Calculated properties

r²SCAN+rVV10 run on CaLaAgTe3 in P21/m, #11 finished: mean Bader basin volume (Ag) = 21.5 Å³, mean Bader basin volume (Ca) = 15.6 Å³, mean Bader basin volume (La) = 23.0 Å³, mean Bader basin volume (Te) = 44.1 Å³